Calculated properties

BaPbSn4 (No. 191); r2SCAN, from the optical spectrum; free-carrier plasma energy: 6.07 eV
FeCuAl3 (No. 156); r2SCAN, from the optical spectrum; free-carrier plasma energy: 4.74 eV
AgBr8 (No. 12); r2SCAN, from the optical spectrum; free-carrier plasma energy: 1.60 eV
BaTaS3 (No. 194); r2SCAN, from the optical spectrum; free-carrier plasma energy: 2.60 eV
SrPd2Al2 (No. 139), wavelength: 633, thickness: 10; PBEsol, from the optical spectrum; free-carrier plasma energy: 5.84 eV
Lu2MgCd3 (No. 25); r2SCAN+rVV10, from the optical spectrum; free-carrier plasma energy: 5.47 eV
NbSi (Cmcm), wavelength: 1550, thickness: 10; PBEsol, from the optical spectrum; free-carrier plasma energy: 5.40 eV
LuTe3 (Cmcm); r2SCAN+rVV10, from the optical spectrum; free-carrier plasma energy: 6.09 eV
RuPtBe2 (No. 225); r2SCAN, from the optical spectrum; free-carrier plasma energy: 7.92 eV
rock-salt tantalum nitride; r2SCAN, from the optical spectrum; free-carrier plasma energy: 10.99 eV
PtAlGe (No. 216); r2SCAN, from the optical spectrum; free-carrier plasma energy: 6.89 eV
CaTl5PbH (No. 129), wavelength: 633, thickness: 10; r2SCAN+rVV10, from the optical spectrum; free-carrier plasma energy: 4.78 eV
Ba3ThB24 (No. 229); r2SCAN, from the optical spectrum; free-carrier plasma energy: 4.26 eV
LuNi4P2 (P42/mnm); r2SCAN, from the optical spectrum; free-carrier plasma energy: 2.89 eV
SrMgIn8 (No. 83); r2SCAN, from the optical spectrum; free-carrier plasma energy: 5.70 eV
Ta3W5ReRu (No. 99); r2SCAN, from the optical spectrum; free-carrier plasma energy: 3.87 eV
KNb2O5 (I41/amd), wavelength: 633, thickness: 10; PBEsol, from the optical spectrum; free-carrier plasma energy: 3.18 eV
Mg3InS4 (No. 123); r2SCAN+rVV10, from the optical spectrum; free-carrier plasma energy: 3.52 eV
SrZn2Ge2 (No. 139); r2SCAN, from the optical spectrum; free-carrier plasma energy: 3.68 eV
BiTe2 (No. 164), wavelength: 250, thickness: 10; PBEsol, from the optical spectrum; free-carrier plasma energy: 7.83 eV
NaBe2As2 (No. 139); r2SCAN+rVV10, from the optical spectrum; free-carrier plasma energy: 5.24 eV
TiRh7 (No. 225), wavelength: 800, thickness: 10; PBEsol, from the optical spectrum; free-carrier plasma energy: 6.96 eV
YNiSi2 (No. 63), wavelength: 633, thickness: 10; PBEsol, from the optical spectrum; free-carrier plasma energy: 4.77 eV
CaAg2Al3 (P6/mmm); r2SCAN, from the optical spectrum; free-carrier plasma energy: 5.46 eV
Ca2GaN (No. 63); r2SCAN+rVV10, from the optical spectrum; free-carrier plasma energy: 2.67 eV
YThTe4I (No. 38); r2SCAN+rVV10, from the optical spectrum; free-carrier plasma energy: 3.68 eV
Zn7Sb2 (No. 166); r2SCAN+rVV10, from the optical spectrum; free-carrier plasma energy: 7.73 eV
LuPt (No. 62); r2SCAN, from the optical spectrum; free-carrier plasma energy: 4.24 eV
Li2ZnAl (F-43m); r2SCAN+rVV10, from the optical spectrum; free-carrier plasma energy: 7.25 eV
LuTe4 (No. 129); r2SCAN+rVV10, from the optical spectrum; free-carrier plasma energy: 6.13 eV
InThSe (P4/nmm), wavelength: 633, thickness: 10; r2SCAN, from the optical spectrum; free-carrier plasma energy: 4.12 eV
BaRhIn2 (No. 63); r2SCAN, from the optical spectrum; free-carrier plasma energy: 3.86 eV